Formula & Symmetry & Theory & Density of states at the Fermi level [per eV per atom] \\
\hline
Mg$_{3}$ZnSn$_{3}$ & Cmmm, No. 65 & r2SCAN & 0.37 \\
V2Ni3Ru & Cmmm & r2SCAN & 0.90 \\
TiPtCu & I4mm & r2SCAN & 0.48 \\
Y$_{6}$GaTe$_{3}$Se$_{2}$ & C2/m, No. 12 & r2SCAN+rVV10 & 0.39 \\
Y$_{2}$Rh$_{2}$Ir$_{3}$B$_{4}$ & Fmmm, No. 69 & r2SCAN & 0.28 \\
NiPtZnIn & F-43m & r2SCAN & 0.46 \\
Heusler TmAg2In & - & r2SCAN & 0.33 \\
LaSc2Ag2In2 & R-3m & r2SCAN & 0.63 \\
Tm$_{2}$Te$_{5}$ & Cmcm, No. 63 & r2SCAN+rVV10 & 0.16 \\
Sc$_{8}$Ta & I4/mmm, No. 139 & r2SCAN & 1.14 \\
Y8GaP3Te4 & R-3m & r2SCAN+rVV10 & 0.31 \\
ZrV3B4 & Pmm2 & r2SCAN & 0.31 \\
Y$_{5}$Ge$_{2}$Sb$_{2}$ & Cmce, No. 64 & r2SCAN+rVV10 & 0.77 \\
Mg$_{4}$IrPtSn$_{2}$ & P$\bar{6}$m2, No. 187 & r2SCAN & 0.16 \\
Sc$_{5}$Bi & Cmmm, No. 65 & r2SCAN & 0.89 \\
Ca$_{5}$MgAu$_{6}$ & Immm, No. 71 & r2SCAN & 0.60 \\